Simulation summary

NdOI (P4/nmm) by hybrid DFT (HSE06) → calculated electronic band gap 3.5 eV
PbSe (Cmcm), freestanding sheet, 3L by PBE0@PBE → calculated electronic band gap 2.1 eV [measured: bulk PbSe (Fm-3m): band gap = 0.28 eV (direct)]